Substitutional cadmium on the aluminum site (CdAl) (next to 6 Al and 6 Nb) in NbMoAlC [P-6m2] (doped with 12.5% cadmium) was studied in revPBE, where its near-Fermi-level density of states (DOS, window half-width ≈ 0.4 eV) equals 0.484 states/eV per atom.
Within GGA-PBE, the (10-10) surface of C14 HfAl2 (d_slab = 9.0 Å) is found to have a near-Fermi-level density of states (DOS, window half-width ≈ 0.2 eV) of 0.478 states/eV per atom.
Within PBE0@PBE, the (11-20) surface of Ga2AlPAs2 [P3m1] (d_slab = 8.0 Å) is found to have an EA of 3.50 eV.
Within rev-vdW-DF2, an atomically thin sheet of ordered W0.5Mo0.5Te2 [C2/m] (1 monolayer) is found to have an EA of 3.89 eV.
Within GGA-PBEsol, the (100) surface of RuIr2Si6 [I4/mmm] (7.9 Å film) is found to have a near-Fermi-level density of states (DOS, window half-width ≈ 0.2 eV) of 0.429 states/eV per atom.
Within GGA-PBEsol, substitutional zinc on the indium site (ZnIn) (site 1 of 2) in InSc2N3 [Amm2] (substitution level 1/4) is found to have a substitution energy of 0.84 eV.
The (11-20) surface of ordered Ge0.5Si0.5C [R3m] (slab thickness 9.5 Å, H-passivated) was studied in HSE06@PBE, where its ionization energy equals 5.35 eV.
A sheet of Bi3SbSe3Te3 [Pm] (1 layer) was studied in PBE0@PBE, where its calculated energy gap equals 2.00 eV.
Within r²SCAN, mercury gallium telluride [I-42m] is found to have a bulk elastic modulus of 32 GPa.
The (101) surface of W2B [I4/mcm] (3.6 Å film) was studied in DFT-LDA, where its near-Fermi-level density of states (DOS, window half-width ≈ 0.2 eV) equals 0.700 states/eV per atom.
A neutral lithium interstitial (Li_{i}) in face-centered cubic metallic lithium (36-atom cell, μi = μi(pure element)) was studied in PET-MAD-S 1.6 (machine-learned potential), where its energy of formation equals 0.84 eV.
Within mBJ, K6BiSbS8 [Cm] is found to have an orientationally averaged effective hole mass (harmonic average) of 2.522 m_e.
The (111) surface of antifluorite dilithium selenide (d_slab = 10.3 Å) was studied in PBEsol+D3(BJ), where its EA equals 0.92 eV.
Within GGA-PBEsol, a (001) film of TiSi2 (about 11 Å thick, with Zr for the outermost Ti) is found to have a mean NN distance of 2.537 angstrom, a thickness excluding van der Waals radii of 8.928 angstrom and a distance from a substituted site to the nearest host atom in the film of 2.716 angstrom.
Within DFT-LDA, substitutional zinc on the cobalt site (ZnCo) in orthorhombic cobalt ditelluride (substitution level 1/8) (remark: doubtful: it includes the strain energy of another functional's geometry) is found to have a substitution energy of 0.43 eV.
Hf4Al2CN [P-3m1] was studied in PET-OMat-S (machine-learned potential), where its average volume per atom equals 16.3 A^3/atom.
Within r²SCAN, substitutional manganese on the tantalum site (MnTa) in TaSiAs [P4/nmm] (substitution level 1/8) is found to have a lattice constant a of 3.500 angstrom, a c-axis lattice parameter of 7.847 angstrom, an avg. dopant–NN distance (9 neighbors) of 2.665 angstrom and a volumetric strain based on volume per atom of -0.517 %.
Within GGA-PBE, the (11-20) surface of PbSnTe2 [R-3m] (d_slab = 9.0 Å) is found to have a calculated smallest valence-to-conduction band gap at the same k-point of 0.812 eV.
When bulk TiO2 (phase not stated) is measured, the band gap is 3.2 eV (pure). The (010) surface of titania [Pnma] (d_slab = 5.6 Å) was studied in HSE, where its calculated energy gap equals 5.09 eV.
The (11-20) surface of zinc silicon nitride [P3m1] (d_slab = 7.6 Å) was studied in HSE06@PBE, where its calculated smallest valence-to-conduction band gap at the same k-point equals 2.524 eV.
Within PET-OMat-S (machine-learned potential), Ga3Al2PSb2As2 [Cm] is found to have a GH of 35.21 GPa, an E_Hill of 87.46 GPa, a largest normal-mode wavenumber at the simulation cell's Brillouin-zone center of 397.0 cm-1, an E_mix (ref. Ga3Al2PAs4 and Ga3Al2PSb4, both Cm) of 12.79 meV per atom, a polycrystalline Poisson's ratio ν (Hill average) of 0.242 and a theoretical Vickers hardness (Hv, empirical model) of 5.316 GPa.
Within r2SCAN+D4, the (111) surface of strontium dihydride [Fm-3m] (d_slab = 16.9 Å) is found to have an ionization energy of 4.21 eV.
The (0001) surface of 2H-elemental silver (d_slab = 11.8 Å) was studied in r²SCAN, where its near-Fermi-level density of states (DOS, window half-width ≈ 0.2 eV) equals 0.278 states/eV per atom.
Substitutional silicon on the aluminum site (SiAl) (site 2 of 2) in Al2B3N5 [R3m] (substitution level 1/8) was studied in HSE06+D3(BJ) (remark: doubtful), where its total magnetic moment per cell equals 0.500 μB and its maximum local spin moment equals 0.011 μB.